Simulation summary

Within GGA-PBEsol, L12 TiRh3 is found to have a lattice parameter a of 3.800 Å. In experiments on TiRh3 (Pm-3m), a = 3.823 Å (AuCu3 type, alloys with 73 to 80 at.% Rh).

Within r2SCAN + a Boltzmann size-effect model, D019 MoRh3 ((10-10) surface orientation, in-plane transport direction orthogonal to [0001], no grain boundaries, purely diffuse surface scattering) (remark: not checked against measurements; its bulk resistivity comes from a calculation that missed its lab check) is found to have a ρ_film (5 nm, 295 K) of 31.1 μΩ cm, a ρ_film (10 nm, 295 K) of 25.6 μΩ cm and a ρ_film (20 nm, 295 K) of 22.7 μΩ cm.

gaseous WH2F4 (name: tetrafluorodihydridotungsten) was studied in ωB97X-D3(BJ), where its zero-point energy correction equals 0.708 eV, its lowest harmonic vibrational wavenumber equals 91 1/cm and its harmonic wavenumber of the highest-frequency mode equals 2183 1/cm.

Within transition-state theory on PBEsol with r2SCAN+rVV10's prefactor, Rh/W(110), single adatom at a close-packed step (remark: the same calculation in r2SCAN+rVV10 missed its lab check on barriers; the prefactor is assumed, and may be tenfold off) is found to have a frequency per pathway of exchange descent at the step edge at 25 °C of 6.2e-15 s⁻¹, a frequency per pathway of exchange descent at the step edge at 100 °C of 1.3e-09 s⁻¹, a frequency per pathway of exchange descent at the step edge at 250 °C of 0.0014 s⁻¹ and a frequency per pathway of exchange descent at the step edge at 400 °C of 3.2 s⁻¹.

Within r2SCAN+rVV10//rev-vdW-DF2, BH2 adsorbed on Rh(111) precovered with 6.0 Cl per nm² (1.01 nm² cell) (remark: the same calculation in rev-vdW-DF2 missed its lab check on clean surfaces; the slab's lower magnetic state isn't used) is found to have a formation energy referenced to gas-phase BH3 and H2 of -2.21 eV and a ΔΔE_ads vs. clean surface (positive = weaker binding) of 0.32 eV.

Within r2SCAN ΔSCF on r2SCAN+rVV10 geometries, a surface Ti atom (bonded to 5 N, and to O of the adsorbate; 0.2 Å above the adsorbate-free surface's top heavy atom) beside intact adsorbed OH on clean TiN(100) (θ = 0.86 nm⁻²) (remark: its lab check passed, but had no case like this; its calibration, in a metal, may not carry over) is found to have an E_B(Ti 2p3/2) (E_F = 0, calibrated to one experimental line) of 455.58 eV.

A neutral As atom on Si's site in H-passivated Si(001)-(2×1) with −3.0% biaxial in-plane strain (A = 2.22 nm² per surface cell) was studied in r2SCAN+rVV10, where its avg. As-host bond length (top atomic layer) equals 2.40 Å, its mean As–host bond length with As one atomic layer below the topmost layer equals 2.38 Å, its mean length of the As atom's bonds to the host (in the third atomic layer (between the dimer rows)) equals 2.41 Å, its mean length of the As atom's bonds to the host (in the third atomic layer (under a dimer row)) equals 2.38 Å, its mean length of the As atom's bonds to the host (in the fourth atomic layer (between the dimer rows)) equals 2.41 Å and its mean length of the As atom's bonds to the host (in the fourth atomic layer (under a dimer row)) equals 2.37 Å.

hydrogen transfer from adsorbed CH2C to the N-terminated ε-TaN(10-11) surface to form adsorbed CHC was studied in RPBE//rev-vdW-DF2 (remark: not checked against measurements), where its ΔE_r (each adsorbed species calculated separately) equals -0.18 eV.